First-principles data

A15 Nb3Au by rev-vdW-DF2 => formation energy -0.11 eV atom⁻¹